monoclinic O<sub>2</sub>Zr in P2<sub>1</sub>/c, Nb on the Zr site, charge -1, spin 1, about C1 symmetry, nucleus: Nb with 7 O at 2.11 to 2.28 Å, part of the defect and with the most spin by DD-PBE0 on HSE06 geometries (remark: not checked against measurements; the sign means little, as η is near 1) -> ⁹³Nb NQCC 42.3 MHz
monoclinic HfO2 in P21/c, Lu on Hf's site next to Nb on Hf's site, charge +1, spin 1/2, about C1 symmetry, nucleus: Nb with 7 O at 1.89 to 2.25 Å, part of the defect, 3.7 Å from the atom with the most spin by DD-PBE0 on HSE06 geometries (remark: not checked against measurements; the sign means little, as η is near 1) -> ⁹³Nb NQCC -67.5 MHz